formula, space group, theory, shear modulus [GPa], Young's modulus E [GPa]
Ti3SiO, "Cmcm, No. 63", r²SCAN, 101, 256
Fe2OCl4, "Cmc2_1, No. 36", r²SCAN+U+rVV10, 11, 28